{"compound": "Fe2PdPt3Ni2", "space_group": "Pmmm", "method": "MACE-MPA-0 (machine-learned potential)", "atomic volume [Å3/atom]": 13.7}
{"compound": "RbAuSe", "space_group": "Cmcm", "system": "biaxially strained by +1.5% in the (001) plane", "method": "DFT (r2SCAN)", "energy relative to the unstrained structure [meV atom⁻¹]": 1.302, "average of the two in-plane principal stresses (tension taken as positive) [GPa]": 0.425}
{"compound": "CuI", "system": "2D sheet", "method": "rSCAN", "CBM depth below vacuum [eV]": 2.38}
{"compound": "C40 TaGe2", "system": "+3% [0001] uniaxial strain, lateral dimensions fixed", "method": "PET-OMat-S (machine-learned potential)", "energy relative to the unstrained structure [meV atom⁻¹]": 13.50, "σ (uniaxial, tension positive) [GPa]": 8.357}
{"compound": "CuNi2O4", "space_group": "Fd-3m", "method": "PBE+U", "formation energy from the elements [eV per atom]": -0.99}
{"compound": "VGa3", "space_group": "Pm-3n", "system": "P = 20 GPa", "method": "WC", "remark": "not the ground state", "electronic DOS in a window of about ±0.2 eV centered on the Fermi energy [states/eV per atom]": 0.782, "spin polarisation of the electronic states near the Fermi level [%]": 58.96, "maximum local spin moment [Bohr magnetons]": 0.418}
{"compound": "Ba3SiSe", "space_group": "Pm-3m", "method": "SevenNet-0 (machine-learned potential)", "remark": "without LO-TO splitting", "highest Γ-point phonon frequency [cm-1]": 185}
{"compound": "TaNbO5", "space_group": "I4mm", "system": "P = 2 GPa", "method": "WC", "me* [m0]": 0.37}